Simulation summary

Q: What does HSE06 give for Ag2HfSe3 (C2/m) (at 1 GPa)?
A: The calculated bandgap energy is 1.5 eV.

Task: estimate the r²SCAN result for CuCa2GaTe4 (I-42m).
Answer: formation energy -0.9 eV atom⁻¹